DFT results

- RbGdPdO₃ (C2/m): DFT (r2SCAN) net magnetization 0.00 μB/atom
- KBOS (Cc): r2SCAN+rVV10 net magnetization 0.00 μB/atom
- Ti2Ir2In (P4/mbm): DFT (r2SCAN) net magnetization 0.00 μB/atom
- Ca₄BiO(BO₃)₃ (Cm): DFT (r2SCAN) net magnetization 0.00 μB/atom